Simulation summary

| crystal | system | functional | remark | result |
|---|---|---|---|---|
| the reaction C2H5* + O* → CH3CH* + OH* on Rh(100) | - | harmonic transition-state theory on RPBE//rev-vdW-DF2 | - | log10 of the site-normalized forward rate constant in s⁻¹ at unit coverages, 200 °C 4.6; log10 of the site-normalized forward rate constant in s⁻¹ at unit coverages, 300 °C 5.9; log10 of the site-normalized forward rate constant in s⁻¹ at unit coverages, 400 °C 6.9; log10 of the reverse reaction rate per site in s⁻¹ at unit coverages and 300 °C 2.9 |
| Mo(111)-mediated conversion of the BOC(CH3)(CHC(CH3)(O)) adsorbate to acetylacetonate and B adspecies | acac: acetylacetonate | harmonic transition-state theory on RPBE//rev-vdW-DF2 | - | log10(kf/s⁻¹) at 200 °C 4.8; log10(kf/s⁻¹) at 300 °C 6.2; log10(kf/s⁻¹) at 400 °C 7.2; log10 of the reverse reaction rate per site in s⁻¹ at unit coverages and 300 °C 4.3 |
| the reaction (CH3)2NNH2* → CH3N(CH2)NH2* + H* on Ru(0001) precovered with 3.1 Me-amd per nm² | 1.59 nm² cell, Me-amd: N,N'-dimethylacetamidinate | harmonic transition-state theory on rev-vdW-DF2 | this method missed its lab check on clean surfaces' barriers; may be too fast, as any rise to the separated fragments isn't counted | log10(kf/s⁻¹) at 200 °C 8.0; log10(kf/s⁻¹) at 300 °C 8.8; log10(kf/s⁻¹) at 400 °C 9.3 |
| Hf(NH2)F4(ads) → Hf(NH2)F3(ads) + F(ads) on HfN(100) with mixed Hf/N termination | - | harmonic transition-state theory on RPBE//rev-vdW-DF2 | - | log10(kf/s⁻¹) at 200 °C -1.5; log10(kf/s⁻¹) at 300 °C 1.0; log10(kf/s⁻¹) at 400 °C 2.7; log10 of the reverse reaction rate per site in s⁻¹ at unit coverages and 300 °C 5.7 |
| the reaction CH3N(C)CH2CH(CH3)O* + O* → CH3N(C)CH2C(CH3)O* + OH* on Ni(111) | - | harmonic transition-state theory on optB88-vdW//rev-vdW-DF2 | the same calculation in rev-vdW-DF2 missed its lab check on barriers | log10 of the site-normalized forward rate constant in s⁻¹ at unit coverages, 200 °C -2.8; log10 of the site-normalized forward rate constant in s⁻¹ at unit coverages, 300 °C 0.0; log10 of the site-normalized forward rate constant in s⁻¹ at unit coverages, 400 °C 2.1; log10 of the reverse reaction rate per site in s⁻¹ at unit coverages and 300 °C 4.2 |
| *AlH3F + *RuF4 → *RuHF4 + *AlH2F on the mixed Al/Ru-terminated RuAl(110) surface | - | harmonic transition-state theory on optB88-vdW//rev-vdW-DF2 | the same calculation in rev-vdW-DF2 missed its lab check on barriers; the path may rise further; only an estimate, as no saddle converged; further bonds break past the saddle | log10 of the site-normalized forward rate constant in s⁻¹ at unit coverages, 200 °C 8.2; log10 of the site-normalized forward rate constant in s⁻¹ at unit coverages, 300 °C 9.1; log10 of the site-normalized forward rate constant in s⁻¹ at unit coverages, 400 °C 9.7; log10 of the reverse reaction rate per site in s⁻¹ at unit coverages and 300 °C 8.6 |
| reaction cyclo[CH2CH2CHCHCH]* → CpH* + H* on Al/Cu-terminated θ-CuAl2(101) | - | harmonic transition-state theory on rev-vdW-DF2 | this method missed its lab check on barriers | log10(kf/s⁻¹) at 200 °C 6.0; log10(kf/s⁻¹) at 300 °C 7.3; log10(kf/s⁻¹) at 400 °C 8.3; log10 of the reverse reaction rate per site in s⁻¹ at unit coverages and 300 °C 10.0 |
| cyclo[C(CHO)CHCHCHCH](ads) + O(ads) → cyclo[C(CO)CHCHCHCH](ads) + OH(ads) on Ir(100) | - | harmonic transition-state theory on r2SCAN+rVV10//rev-vdW-DF2 | the same calculation in rev-vdW-DF2 missed its lab check on barriers | log10 of the site-normalized forward rate constant in s⁻¹ at unit coverages, 200 °C 6.0; log10 of the site-normalized forward rate constant in s⁻¹ at unit coverages, 300 °C 7.1; log10 of the site-normalized forward rate constant in s⁻¹ at unit coverages, 400 °C 8.0; log10 of the reverse reaction rate per site in s⁻¹ at unit coverages and 300 °C 4.8 |
| WO2Cl2* → WO2Cl* + Cl* on Si-terminated tetragonal WSi2(112) with 8.0 Cl/nm² preadsorbed | slab cell with a surface area of 1.24 nm² | harmonic transition-state theory on RPBE//rev-vdW-DF2 | the surface itself rearranges; the layer rearranges into a higher form than its reference, and a lower one may exist; an adsorbed state may be short-lived; the layer has a lower arrangement that the search missed; the saddle has no imaginary mode on a rigid slab; may include a further rebuilding of the surface; may be too fast, as any rise to the separated fragments isn't counted; the reactant is unbound in this method, so this means little | log10(kf/s⁻¹) at 200 °C 10.8; log10(kf/s⁻¹) at 300 °C 11.1; log10(kf/s⁻¹) at 400 °C 11.3 |
| Si3H8* → SiH3SiH2SiH2* + H* step on Si-terminated CoSi2(111) at a CH2CHCH2 precoverage of 6.3 nm⁻² | slab cell with a surface area of 1.12 nm² | harmonic transition-state theory on RPBE//rev-vdW-DF2 | the surface itself rearranges; the barrier may be too high, as the path starts above the reactants' lowest state; the layer rearranges into a higher form than its reference, and a lower one may exist; the search may have missed a lower arrangement of the layer; a lower path may have been missed; only an estimate, as no saddle converged; the reactant is unbound in this method, so this means little | log10(kf/s⁻¹) at 200 °C -12.3; log10(kf/s⁻¹) at 300 °C -8.5; log10(kf/s⁻¹) at 400 °C -5.7 |
| elementary step HfF2* + H* → HfF* + HF* on HfSi(210) with Si termination (b < c < a setting) | - | harmonic transition-state theory on rev-vdW-DF2 | this method missed its lab check on barriers | log10 of the site-normalized forward rate constant in s⁻¹ at unit coverages, 200 °C -12.9; log10 of the site-normalized forward rate constant in s⁻¹ at unit coverages, 300 °C -8.1; log10 of the site-normalized forward rate constant in s⁻¹ at unit coverages, 400 °C -4.8; log10 of the reverse reaction rate per site in s⁻¹ at unit coverages and 300 °C 11.1 |
| Si3H8* + I* → SiH3SiH2SiH2* + HI* at the Si-terminated (10-12) facet of TaSi2 with 6.5 I per nm² already preadsorbed | slab cell with a surface area of 1.53 nm² | harmonic transition-state theory on r2SCAN+rVV10//rev-vdW-DF2 | the same calculation in rev-vdW-DF2 missed its lab check on clean surfaces' barriers; the surface itself rearranges; an adsorbed state may be short-lived; it may split as it lands; the barrier may be too high, as the path starts above the reactants' lowest state; the layer rearranges into a higher form than its reference, and a lower one may exist; the search may have missed a lower arrangement of the layer; a lower path, on which other bonds change too, may exist | log10 of the site-normalized forward rate constant in s⁻¹ at unit coverages, 200 °C -12.5; log10 of the site-normalized forward rate constant in s⁻¹ at unit coverages, 300 °C -8.4; log10 of the site-normalized forward rate constant in s⁻¹ at unit coverages, 400 °C -5.5 |